{"formula": "transition state for the gas-phase ligand-exchange reaction MoO2Br2 + Ga(CH3)3 → MoO2(CH3)Br + Ga(CH3)2Br", "case": "singlet path", "xc": "ωB97X-D3(BJ)", "forming Ga–Br bond length [Å]": 4.00, "Mayer bond order of the forming Ga-Br bond": 0.00}